Computed values

With HSE06, we obtain for ScInAlN3 [P3m1] (+2% biaxial strain in the (0001) plane, other dimensions held) a calculated band gap of 2.90 eV.
Calculations on InScGe₂O₇ [C2, no. 5] with PBEsol yield a lowest optical phonon at the zone centre (negative if imaginary) of 13.46 cm⁻¹, a mean electronic relative permittivity of 3.937 and a long-wavelength refractive index (mean over directions) of 1.984.